First-principles data

| Crystal | System | Theory | Remark | Basal-plane static dielectric constant at fixed strain | c-axis static dielectric constant, strain-clamped |
|---|---|---|---|---|---|
| wurtzite AlN with Ca on 8.33% of the cation sites and Zr on 8.33% of the cation sites | (0001) film at -1% biaxial strain, one quasi-random Al40Ca4Zr4N48 cell | PBEsol | not checked against measurements | 9.46 | 11.78 |
| Ca/Si co-substituted wurtzite AlN with cation-site fractions of 16.7% Ca and 16.7% Si | (0001) growth plane, +2% biaxial strain, disorder represented by a single quasi-random Al32Ca8Si8N48 supercell | r2SCAN | not checked against measurements | 9.79 | 10.87 |
| wz-GaN with a cation-site Y concentration of 8.33% | (0001) growth plane, +1% biaxial strain, disorder represented by a single quasi-random Ga44Y4N48 supercell | LDA | not checked against measurements | 10.59 | 12.06 |
| O-doped wurtzite AlN with O on 12.5% of anion sites and charge-compensating vacancies on 4.17% of cation sites | Al46N42O6 periodic cell, no epitaxial constraint, relaxed lattice | PBEsol | - | 7.83 | 10.56 |
| wurtzite Al0.67Sc0.33N with Ca on 12.5% of the cation sites and compensating vacancies on 4.17% of the N sites | stress-free, one quasi-random Al26Sc16Ca6N46 cell | HSE06 | - | 10.02 | 16.03 |
| Mg/Zr co-substituted wurtzite Al0.75Sc0.25N with cation-site fractions of 2.08% Mg and 2.08% Zr | σ = 0, single SQS configuration, Al34Sc12ZrMgN48 | r2SCAN | - | 9.28 | 12.34 |
| wurtzite Zn0.67Mg0.33O with Sr on 8.33% of the cation sites | stress-free, one quasi-random Zn28Mg16Sr4O48 cell | PBEsol | not checked against measurements | 8.27 | 9.58 |
| wz-ZnO with a cation-site Mg concentration of 50% | (0001) growth plane, -1% biaxial strain, disorder represented by a single quasi-random Zn24Mg24O48 supercell | LDA | not checked against measurements | 6.84 | 7.69 |
| hexagonal wurtzite AlN with 2.08% anion-site P doping | Al48PN47 periodic cell, no epitaxial constraint, relaxed lattice | PBEsol | - | 8.44 | 10.11 |
| wz-GaN with a cation-site Sb concentration of 4.17% | σ = 0, single SQS configuration, Ga46Sb2N48 | r²SCAN+rVV10 | not checked against measurements | 11.29 | 12.56 |
| wz-Ga0.75Sc0.25N with a cation-site Lu concentration of 8.33% | σ = 0, single SQS configuration, Ga32Sc12Lu4N48 | PBEsol | not checked against measurements | 11.24 | 14.26 |
| wz-GaN with a cation-site Sc concentration of 12.5% | σ = 0, single SQS configuration, Ga42Sc6N48 | HSE06 | not checked against measurements | 9.68 | 11.09 |
| wz-GaN with a cation-site B concentration of 8.33% | (0001) growth plane, -2% biaxial strain, disorder represented by a single quasi-random Ga44B4N48 supercell | r2SCAN | not checked against measurements | 9.22 | 11.04 |
| wz-GaN with a cation-site Sc concentration of 37.5% | σ = 0, single SQS configuration, Ga30Sc18N48 | r²SCAN+rVV10 | not checked against measurements | 10.75 | 13.47 |
| Ca/Hf co-substituted wurtzite Al0.67Sc0.33N with cation-site fractions of 8.33% Ca and 8.33% Hf | σ = 0, single SQS configuration, Al24Sc16Hf4Ca4N48 | PBEsol | - | 10.79 | 18.64 |
| wurtzite ZnO with Li on 25% of the cation sites and In on 25% of the cation sites | stress-free, one quasi-random Zn24Li12In12O48 cell | LDA | not checked against measurements; the gap is narrow, which makes responses unsure | 10.99 | 14.30 |
| wurtzite AlN with Sr on 4.17% of the cation sites and Zr on 4.17% of the cation sites | stress-free, one quasi-random Al44Sr2Zr2N48 cell | LDA | - | 8.90 | 11.43 |
| wurtzite AlN with B on 8.33% of the cation sites | (0001) film at +1% biaxial strain, one quasi-random Al44B4N48 cell | r²SCAN+rVV10 | not checked against measurements | 8.40 | 9.76 |
| wurtzite Al0.75Sc0.25N doped with Zr (6.25% of cation sites), charge-compensated by cation vacancies (2.08% of cation sites) | (0001) growth plane, +3% biaxial strain, disorder represented by a single quasi-random Al32Sc12Zr3N48 supercell | LDA | not checked against measurements; linear only in small fields | 10.46 | 20.27 |
| wurtzite AlN with Ca on 12.5% of the cation sites and Ti on 12.5% of the cation sites | stress-free, one quasi-random Al36Ca6Ti6N48 cell | HSE06 | - | 9.48 | 11.49 |
| wurtzite GaN with Sr on 12.5% of the cation sites and Zr on 12.5% of the cation sites | stress-free, one quasi-random Ga36Sr6Zr6N48 cell | PBEsol | not checked against measurements | 12.67 | 14.34 |
| wurtzite AlN with Mg on 8.33% of the cation sites and Ge on 8.33% of the cation sites | stress-free, one quasi-random Al40Mg4Ge4N48 cell | r²SCAN+rVV10 | - | 8.00 | 9.37 |
| Mg/Ti co-substituted wurtzite AlN with cation-site fractions of 16.7% Mg and 16.7% Ti | (0001) growth plane, 0% biaxial strain, disorder represented by a single quasi-random Al32Mg8Ti8N48 supercell | LDA | not checked against measurements | 9.75 | 12.36 |
| Mg/Nb co-substituted wurtzite GaN with cation-site fractions of 33.3% Mg and 16.7% Nb | σ = 0, single SQS configuration, Ga24Mg16Nb8N48 | r²SCAN+rVV10 | not checked against measurements | 11.15 | 13.39 |